DFT results

r²SCAN gives inverse spinel MgGa$_{2}$O$_{4}$ (Imma) a Mg rms displacement from equilibrium along a, ⟨u_a²⟩^(1/2), at 298 K of 0.062 Å, an RMS atomic displacement (Mg, b axis, 298 K) of 0.067 Å, an rms displacement of Mg along c at 298 K of 0.066 Å, a Ga rms displacement from equilibrium along a, ⟨u_a²⟩^(1/2), at 298 K of 0.062 Å, an RMS atomic displacement (Ga, b axis, 298 K) of 0.057 Å and an rms displacement of Ga along c at 298 K of 0.057 Å.

r²SCAN gives ordered Mg$_{0.5}$Zn$_{0.5}$SiO$_{3}$ (C2/c) (T = 300 K) a phonon frequency below which 50% of the heat is carried for a grain size of 100 nm of 99 cm-1 and a phonon frequency below which 90% of the heat is carried for a grain size of 100 nm of 366 cm-1.